First-principles data

formula	space group	system	theory	remark	result
Ti2TaSb	P4/mmm	-	hybrid DFT (HSE06)	doubtful: it includes the strain energy of another functional's geometry	ΔH_f -0.4 eV/atom
CdHg4Zn3Se8	R3m, #160	-	optB86b-vdW	-	calculated band gap 0.0 eV
NiAs-type niobium monosulfide	-	[1-100] axis strained uniaxially by +1%	mBEEF	-	DOS near E_F (about ±0.2 eV) 0.629 states/eV per atom; average band velocity magnitude at E_F 5.548 10⁵ m/s; total energy per atom referenced to zero strain 0.595 meV atom⁻¹; uniaxial stress (+ tensile, − compressive) 1.746 GPa
ZrAg2In	P2/m, #10	-	hybrid DFT (HSE06)	-	ΔH_f -0.1 eV/atom